With r2SCAN ΔSCF on r2SCAN+rVV10 geometries, we obtain for a Si atom (in C3H9Si; bonded to 3 C, and to Ir of the surface) of reacted SiHMe3 (split into C3H9Si (on Ir) and H (on Ir)) on uncovered (111) face of iridium (coverage = 0.98/nm2) (remark: not checked against measurements; other products may be lower) a core-level Si 2p3/2 binding-energy shift (relative to Si bonded to H and 3 C in gaseous SiHMe3, after adding the adsorbate-free surface's work function) of -1.43 eV, an initial-state part of the Si 2p3/2 shift (relative to Si bonded to H and 3 C in gaseous SiHMe3, after adding the adsorbate-free surface's work function) of 1.18 eV and a final-state (screening) part of the Si 2p3/2 shift (relative to Si bonded to H and 3 C in gaseous SiHMe3, after adding the adsorbate-free surface's work function) of -2.61 eV. Calculations on benzenethiol adsorbed on methylated amorphous SiO$_2$ with 2.8 × 10¹⁴ Si-CH$_3$/cm² and 1.4 × 10¹⁴ OH/cm² (SiOCH model) (cell footprint 1.45 nm², gas pressure set to 10 Pa) with transition-state theory on r2SCAN+rVV10 (remark: not checked against measurements; one patch of a glass that a learned potential made; the slab may have a lower form) yield a lg θ$_{eq}$ for molecular adsorption at 250 °C, with no reactions considered of -6.0. With HSE06 on r2SCAN geometries, we obtain for an H that isn't a hydroxyl's at an O vacancy holding one H (charge 0; with one electron trapped on metals) in amorphous 2:1:2 indium-gallium-zinc oxide (remark: not checked against measurements; a learned potential made the glass; such forms are almost never the stable ones; most sites may ionize in a larger cell) an average isotropic ¹H hyperfine coupling constant over 5 sites of 53 MHz, a lowest ¹H A$_{iso}$ among 5 sites of -2 MHz, a maximum isotropic ¹H hyperfine coupling constant over 5 sites of 101 MHz and a 1σ dispersion in the isotropic part of the ¹H hyperfine tensor over 5 sites of 43 MHz. Calculations on the etch step (*Ge)2GeF2 + HF(g) → (*Ge)GeF3 + *GeH (HF breaking the Ge-Ge back bond; once the site has reacted with 1 F2) on (100)-(2×1) Si$_{0.5}$Ge$_{0.5}$ with one F on each dimer atom (surface area of 1.22 nm² per cell) with r2SCAN+rVV10 (remark: this method missed its lab check on barriers; one random arrangement of the alloy) yield an activation energy from the adsorbed state of 1.85 eV, a transition-state energy relative to the separated reactants of 1.29 eV and a reverse barrier of 1.40 eV. With ωB97M-V/SMD//B3LYP-D4, we obtain for F⁻ attack on a Si(OSiH$_3$)$_2$(OH)-OH cluster representing SiO$_2$ with Si–O bond rupture in aqueous medium (3 additional explicit water molecules, 1 M etchant, associative mechanism) (remark: this method missed its lab check) a Gibbs energy change ΔG for forming the prereaction complex from the separated reactants at 25 °C of 18.7 kJ mol⁻¹, an activation free energy from the separated reactants to the first transition state (Si–F bond formation) at 25 °C of 34.8 kJ mol⁻¹, a Gibbs free energy change for forming the intermediate adduct from the separated reactants at 25 °C of 25.4 kJ mol⁻¹, a ΔG‡ of TS2 (Si–O scission with 2 H transfers, 25 °C) measured from the separated reactants of 87.6 kJ mol⁻¹ and a free energy of the product complex with respect to the isolated reactants at 25 °C of 25.6 kJ mol⁻¹. Calculations on adsorbed H* on the (0001) facet of ruthenium (space group P6$_3$/mmc) (close-packed A step with fourfold microfacet, stepped (01$\bar{1}$9) without reconstruction (A and B steps alternate, average terrace width 10.5 Å), H* in a terrace-center hcp hollow, 3-fold coordinated by terrace Ru, 8.1 Å of step per H*) with PBEsol (remark: not checked against measurements) yield a ΔE vs. lowest-energy terrace site of 0.08 eV. Calculations on the reaction [C4H9O3P]H* + Ru(EtCp)2 → [C4H9O3P]Ru(EtCp)* + EtCpH (Ru(EtCp)2 = bis(ethylcyclopentadienyl)ruthenium) at a full inhibitor layer of butylphosphonic acid (bound by BuPO3H2 → PC4H10O3* + ½ H2; 5.4 per nm²), less one molecule per cell, on clean (111) facet of Cu (cell footprint 1.48 nm², gas pressure set to 10 Pa) with transition-state theory on r2SCAN+rVV10 (remark: not checked against measurements; no saddle was found; the products lie above the transition state; the reference layer relaxed to a lower form; with estimated vibrations) yield a log10 of the site-normalised net rate (s⁻¹) at 150 °C, parallel reactions not considered of -31.8, a log10 of the site-normalised net rate (s⁻¹) at 250 °C, parallel reactions not considered of -25.5 and a log10 of the site-normalised net rate (s⁻¹) at 350 °C, parallel reactions not considered of -21.2. With RPBE, we obtain for the Σ27 (115)[1-10] symmetric tilt grain boundary in rock-salt TaC (remark: not checked against measurements) a separation work of 2.23 J/m^2. With r2SCAN+rVV10, we obtain for HfO$_2$ in the tetragonal P42/nmc structure with Gd replacing 6.25% of the cations, charge-balanced by vacancies on 1.56% of the O sites (zero pressure, one Hf$_{30}$Gd$_2$O$_{63}$ SQS) (remark: this method missed its lab check; the cell is held, and may deform if free; functionals disagree widely) a direction-averaged clamped-strain static permittivity of 74.1, a minimum principal value of the static relative permittivity tensor at fixed strain of 20.7, an intermediate principal static dielectric constant (strain-clamped) of 70.4 and a largest eigenvalue of the static dielectric tensor at fixed strain of 131.2. With harmonic transition-state theory on r2SCAN+rVV10//rev-vdW-DF2, we obtain for the reaction tmm* → CH2C(CH)CH2* + H* on Al-terminated RuAl(100) (tmm: trimethylenemethane) (remark: the same calculation in rev-vdW-DF2 missed its lab check on barriers) a log10 of the rate constant of the forward reaction in s⁻¹ at 200 °C of -2.4, a log10 of the rate constant of the forward reaction in s⁻¹ at 300 °C of 0.3, a log10 of the rate constant of the forward reaction in s⁻¹ at 400 °C of 2.2 and a 300 °C reverse rate constant per site at unit coverages, log10(k/s⁻¹) of 7.3. Calculations on Ca_Zn at the (10$\bar{1}$0) IDB* inversion domain boundary in zinc oxide (space group P6$_3$mc) (in the q = 0 charge state) with HSE06 on r2SCAN geometries (remark: not checked against measurements) yield a segregation energy at the site closest to the fault plane (negative = bound) of -0.073 eV. With r2SCAN, we obtain for a complex of one oxygen vacancy and one added nitrogen atom near the boundary between an amorphous Al$_2$O$_3$ film and bixbyite-phase In$_2$O$_3$(001) (distance to interface 1: 7.3 Å, bixbyite In$_2$O$_3$ side) (remark: one site in one model; a metastable level in HSE06; the same calculation in HSE06 missed its lab check) a thermodynamic charge transition level ε(+2/+1) above the valence-band maximum of bixbyite In$_2$O$_3$ of 0.93 eV and a thermodynamic charge transition level ε(+1/0) above the valence-band maximum of bixbyite In$_2$O$_3$ of 0.52 eV.